- hexagonal CSi3 (space group P-6m2), under biaxial strain of +2.25% in the (0001) plane: sX-LDA density of states N(E) averaged over approximately E_F ± 0.2 eV 0.101 states/eV per atom
- tetragonal Cu2O4Si (space group I-42d), under biaxial strain of +1.6% in the (001) plane: r²SCAN density of states N(E) averaged over approximately E_F ± 0.4 eV 0.422 states/eV per atom, near-E_F spin polarization -75.62 %, largest atomic spin magnetic moment 0.710 μB, strain energy 0.839 meV per atom
- orthorhombic C2HfV2 (space group Immm): PBEsol volume 11.8 Å^3/atom
- NaIrF6 (space group R-3m): r²SCAN net magnetic moment μ 0.25 μB per atom
- tetragonal Al2InN4Sc (space group I-4): PET-OMAD-S (machine-learned potential) formation energy -1.14 eV atom⁻¹
- rutile O2W: PBEsol (remark: doubtful: the cells may differ in a second way, such as a distortion that only some of them made, so their differences needn't come from the stated change) maximum zone-centre vibrational frequency of the computational cell 742.3 1/cm
- Ag4Pb2S2Te3Se (space group P1): LDA density of states N(E) averaged over approximately E_F ± 0.4 eV 0.496 states/eV per atom
- cubic AsBaO3 (space group Fm-3m): MACE-MPA-0 (machine-learned potential) bulk modulus 142 GPa